Simulation summary

At the RPBE on rescaled r2SCAN geometries level, the In-Pt pair (In on Cu's site and Pt on Cu's site) in Cu (Fm-3m) (108-site supercell) (remark: the same calculation in r2SCAN missed its lab check on indium's pairs in Cu and Ag) shows a binding energy of the lowest-energy configuration found (positive = attractive) of 0.057 eV.

According to HSE06+rVV10 on r2SCAN+rVV10 geometries, one indium atom on a suspended hexagonal BN single layer with one boron monovacancy (remark: the same calculation in r2SCAN+rVV10 missed its lab check) has a −ΔE_ads at the most stable site, relative to the free atom of 6.24 eV, an E_TS (through-sheet penetration, free atom = 0) of -5.11 eV, an energy at the most stable site relative to an adatom on the pristine sheet of -5.94 eV and an energy at the through-sheet saddle point with respect to an adatom on the defect-free sheet of -4.81 eV.

At the rev-vdW-DF2 on r2SCAN+rVV10 geometries level, one Y atom on free-standing 1L 1H-MoS2 with a 21.8°-misoriented 5-7 tilt boundary with S-S bonds (remark: the same calculation in r2SCAN+rVV10 missed its lab check) shows a −ΔE_ads at the most stable site, relative to the free atom of 5.69 eV, an E_TS (through-sheet penetration, free atom = 0) of -4.57 eV, an energy at the most stable site relative to an adatom on the pristine sheet of -3.16 eV and an energy at the through-sheet saddle point with respect to an adatom on the defect-free sheet of -2.03 eV.

According to RPBE on r2SCAN+rVV10 geometries, Zr on free-standing graphene with an N_4 divacancy (N substituting rim carbons) (remark: the same calculation in r2SCAN+rVV10 missed its lab check) has a −ΔE_ads at the most stable site, relative to the free atom of 7.80 eV, an E_TS (through-sheet penetration, free atom = 0) of -6.36 eV, an energy at the most stable site relative to an adatom on the pristine sheet of -6.41 eV and an energy at the through-sheet saddle point with respect to an adatom on the defect-free sheet of -4.97 eV.